Simulation summary

NiCu₅ (space group C2/m, #12), (100) surface plane, 8.2 Å thick layer by DFT (LDA) (remark: doubtful: it includes the strain energy of another functional's geometry) → surface formation energy 1.88 J m⁻²
Ta₂NbN₃ (space group P6̄2m, #189), (101̄0) surface plane, 4.4 Å thick layer by PET-OMAD-S (machine-learned potential) → surface formation energy 3.15 J m⁻²
InScO₃ (space group C2/m, #12), (100) surface plane, 5.7 Å thick layer by DFT-PBEsol → surface formation energy 0.98 J m⁻²
Sc₂ZnPb (space group P4/mmm, #123), (110) surface plane, 9.8 Å thick layer by DFT-PBEsol → surface formation energy 1.04 J m⁻²
NaHg₂ (space group P6/mmm, #191), (112̄0) surface plane, 10.3 Å thick layer by r2SCAN+D4+SOC (remark: doubtful: it includes the strain energy of another functional's geometry) → surface formation energy 0.57 J m⁻²
Ag₃In (space group P6̄m2, #187), (112̄0) surface plane, 7.7 Å thick layer by PET-MAD-S 1.6 (machine-learned potential) → surface formation energy 0.73 J m⁻²
BiSbSeTe₂ (space group Cm, #8), (010) surface plane, 6.4 Å thick layer by TPSS (remark: doubtful: it includes the strain energy of another functional's geometry) → surface formation energy 0.38 J m⁻²
Li₄NH (space group I4₁/a, #88), (110) surface plane, 6.8 Å thick layer by DFT-PBEsol → surface formation energy 0.85 J m⁻²
FeB-type MnB (space group Pnma, #62), (001) surface plane, 6.2 Å thick layer by SevenNet-0 (machine-learned potential) → surface formation energy 2.70 J m⁻²
ScInN2 (space group P4/mmm), (110) surface, 6.8 Å film by PET-MAD-S 1.6 (machine-learned potential) → surface formation energy 1.14 J m⁻²
TiO₂(B) (space group C2/m, #12), (100) surface plane, 11.5 Å thick layer by Buckingham (force field) → surface formation energy 1.20 J m⁻²; vs experiment: TiO2 (rutile, P42/mnm): mean surface energy = 2.2 J/m² (anhydrous surface)
GaAl₄P₃As₂ (space group R3m, #160), (112̄0) surface plane, 5.9 Å thick layer by PET-OMAD-S (machine-learned potential) → surface formation energy 0.92 J m⁻²
greenockite (CdS), (101̄0) surface plane, 10.7 Å thick layer by PET-OMAD-S+D3(BJ) (machine-learned potential) → surface formation energy 0.60 J m⁻²
Mg₃ZnO₄ (space group R3̄m, #166), (112̄0) surface plane, 6.0 Å thick layer by DFT (LDA) (remark: doubtful: it includes the strain energy of another functional's geometry) → surface formation energy 2.30 J m⁻²
MgZn₃S₄ (space group Pmn2₁, #31), (100) surface plane, 9.6 Å thick layer by SevenNet-0 (machine-learned potential) → surface formation energy 0.47 J m⁻²
chalcopyrite AgGaS₂ (space group I4̄2d, #122), (110) surface plane, 8.2 Å thick layer by DFT-PBE → surface formation energy 0.33 J m⁻²
Zr2CS MAX phase (space group P63/mmc), (11-20) surface, 6.8 Å film by DFT-PBEsol → surface formation energy 2.48 J m⁻²
Hg2STe (space group R3m), (11-20) surface, 6.5 Å film by DFT-PBE → surface formation energy 0.11 J m⁻²
BaCO₃ (space group Pnma, #62), (001) surface plane, 8.9 Å thick layer by DFT (LDA) → surface formation energy 0.65 J m⁻²
IrO2 (space group P42/mnm), (001) surface, 8.0 Å film by DFT (LDA) → surface formation energy 3.42 J m⁻²
TiCoSi (space group Pnma, #62), (001) surface plane, 13.8 Å thick layer by DFT-PBE → surface formation energy 2.70 J m⁻²
TiGe (space group P6₃/mmc, #194), (0001) surface plane, 15.2 Å thick layer by DFT (LDA) → surface formation energy 1.56 J m⁻²
CoNiB₂ (space group C2/m, #12), (100) surface plane, 7.2 Å thick layer by DFT-PBEsol → surface formation energy 2.48 J m⁻²
HfWVC3 (space group P3m1), (11-20) surface, 4.7 Å film by DFT-PBE → surface formation energy 2.95 J m⁻²
chalcopyrite-type CuInTe₂, (110) surface plane, 8.7 Å thick layer by DFT-PBEsol (remark: doubtful: it includes the strain energy of another functional's geometry) → surface formation energy 0.43 J m⁻²
NaFeO2 (space group R-3m), (11-20) surface, 8.6 Å film by RPBE (remark: doubtful: it includes the strain energy of another functional's geometry) → surface formation energy 0.59 J m⁻²
CoPdSi₂ (space group P2₁, #4), (100) surface plane, 4.6 Å thick layer by DFT-PBEsol → surface formation energy 1.21 J m⁻²
TaW₂ (space group Fmmm, #69), (001) surface plane, 6.8 Å thick layer by PET-OMat-S (machine-learned potential) → surface formation energy 3.23 J m⁻²
Ru, (112̄0) surface plane, 5.4 Å thick layer by DFT-PBE → surface formation energy 3.33 J m⁻²
sinoite (Si₂N₂O), (010) surface plane, 5.5 Å thick layer by DFT-PBE (remark: doubtful: it includes the strain energy of another functional's geometry) → surface formation energy 2.02 J m⁻²
Ga₂AlPAs₂ (space group I4̄m2, #119), (100) surface plane, 4.0 Å thick layer by DFT-PBE (remark: doubtful: it includes the strain energy of another functional's geometry) → surface formation energy 0.56 J m⁻²
MoReS₂Te₂ (space group Imm2, #44), (110) surface plane, 15.3 Å thick layer by rev-vdW-DF2 (remark: doubtful: it includes the strain energy of another functional's geometry) → surface formation energy 0.68 J m⁻²